Q: What does hybrid DFT (HSE06) give for one H atom captured by and sitting in an O vacancy of amorphous InGaZnO₄ (mean over 6 sites with 1 In + 1 Ga + 1 Zn around the site) (remark: a learned potential made the glass; not checked against measurements; the RPA puts such levels lower in energy; leaves out sites that trap nothing; some of its traps are shallow in r2SCAN, and may ionise in a larger cell)?
A: The transition level below conduction band (+1/-1, after any downhill hop at each charge) is -0.78 eV.